Q: What does SCAN give for monoclinic GaBiS2 [P2/c, #13]?
A: The density of states within about 0.2 eV of the Fermi energy is 0.112 states/eV per atom.

Q: What does r2SCAN+SOC give for tetragonal SrMgAg [P4/nmm, #129]?
A: The density of states within about 0.2 eV of the Fermi energy is 0.620 states/eV per atom.

Task: estimate the N12 result for tetragonal LaPdIrGe2 [I-4m2, #119] (keeping the LaCoIrGe2 lattice).
Answer: density of states within about 0.2 eV of the Fermi energy 0.697 states/eV per atom

Q: What does r2SCAN-L give for tetragonal V2MoAu [P4/nmm, #129]?
A: The density of states within about 0.2 eV of the Fermi energy is 0.841 states/eV per atom.

Task: estimate the HISS result for tetragonal MnAu2 [I4/mmm, #139].
Answer: density of states within about 0.2 eV of the Fermi energy 0.287 states/eV per atom, spin polarization P close to the Fermi level -21.39 % and maximum local spin moment 4.542 μ_B
In the lab, it shows an ordered moment of 3 μB (CaC2 type, for Mn).

Q: What does r2SCAN give for tetragonal La3Ga2 [I4/mmm, #139]?
A: The density of states within about 0.2 eV of the Fermi energy is 1.083 states/eV per atom, the direction-averaged Drude plasma frequency is 4.199 eV, the bare in-plane plasma frequency ωp,ab is 4.693 eV, the c-axis unscreened plasma energy is 2.974 eV, the direction-averaged ρλ is 12.40 10⁻¹⁶ Ω m² and the ρλ figure of merit for basal-plane transport is 9.806 10⁻¹⁶ Ω m².

Q: What does optB88-vdW give for rhombohedral AuIn2Ag2Sb [R-3m, #166]?
A: The density of states within about 0.2 eV of the Fermi energy is 0.354 states/eV per atom.

Q: What does LDA give for trigonal CsNaMoCl6 [P312, #149] (biaxial ε∥ = +2.4%, (0001) plane)?
A: The density of states within about 0.2 eV of the Fermi energy is 0.835 states/eV per atom, the spin polarization P close to the Fermi level is 100 % and the maximum local spin moment is 1.818 μ_B.